First-principles data

r²SCAN run on Mo₃P (trimolybdenum phosphide) [I4̄2m, no. 121] finished: TCR at 300 K = 0.37 % per K, volume resistivity at 77 K = 21 micro-ohm cm, 8 nm wire resistivity at 300 K along the best of three axes = 130 micro-ohm cm, current-weighted electron mean free path at 300 K = 1.4 nm, Drude relaxation time at 300 K = 4.6 fs, κe (Wiedemann–Franz, 300 K) = 4.9 W/(m K)
r2SCAN with spin–orbit coupling run on BaAg₂TiS₄ (barium silver titanium sulfide) [I222, no. 23] (remark: The undoped crystal's own electrons and holes change the coefficient by 10 μV/K or more up to 10¹⁸ per cm³ at 600 K and up to 10¹⁹ at 900 K, and the second set's often at heavier doping and lower temperature too. Those values hang on the gap, and on giving electrons and holes the same relaxation time. r2SCAN usually makes a gap too narrow. HSE06 gives these bands a gap of 1.25 eV) finished: intrinsic a-axis conductivity per unit relaxation time (σa/τ) at T = 300 K = 1.3e-05 ×10¹⁸ per Ω m s, intrinsic a-axis conductivity per unit relaxation time (σa/τ) at T = 600 K = 0.012 ×10¹⁸ per Ω m s, intrinsic a-axis conductivity per unit relaxation time (σa/τ) at T = 900 K = 0.17 ×10¹⁸ per Ω m s, intrinsic σ/τ along b at 300 K = 1.2e-05 ×10¹⁸ per Ω m s, intrinsic σ/τ along b at 600 K = 0.011 ×10¹⁸ per Ω m s, intrinsic σ/τ along b at 900 K = 0.14 ×10¹⁸ per Ω m s